Compound & Case & Functional & Remark & Lower bound for the base-10 logarithm of the ratio of uptake rates on clean, unterminated Ge versus SiO$_2$ at 400 °C & Lower bound for the base-10 logarithm of the ratio of uptake rates on clean, unterminated Ge versus SiO$_2$ at 500 °C & Lower bound for the base-10 logarithm of the ratio of uptake rates on clean, unterminated Ge versus SiO$_2$ at 600 °C & Upper limit of log10 selectivity (ratio of uptake rates) for bare Ge over SiO$_2$ at 400 °C & Upper limit of log10 selectivity (ratio of uptake rates) for bare Ge over SiO$_2$ at 500 °C & Upper limit of log10 selectivity (ratio of uptake rates) for bare Ge over SiO$_2$ at 600 °C \\
\hline
bare Ge(100)-p(2x2) slab with buckled dimers compared with an amorphous SiO$_2$ slab terminated by 4.1 OH per nm² & initial uptake of BCl3 with no inhibitor, precursor gas at 10 Pa & transition-state theory on r²SCAN+rVV10 (no better than guessing on published processes) & this method missed its lab check on sticking probabilities; first steps on ideal surfaces, not a film's selectivity; one patch of a glass that a learned potential made; the limits are for a further step that takes 1 s or no time; the slab has a lower form; this approach missed its lab check on selectivity; uptake on bare Ge may be too low & -4.8 & -5.8 & -6.5 & 0.5 & 0.9 & 1.2 \\